Calculated properties

| formula | case | method | remark | infrared intensity (per cell, field normal to the surface) [km/mol] |
|---|---|---|---|---|
| α-cristobalite SiO2(101) with 4.9 single silanols per nm² | band of the scissor of CH2 bonded to C and N (mixed with the scissor of CH2 bonded to two C; 3 modes per cell) at the reacting site after the step O-H* + SiMe3(NC4H8) → O-SiMe2(NC4H8)* + CH4, 1.6 nm² cell | r2SCAN+rVV10 | not checked against measurements; the product may have lower forms | 1.0 |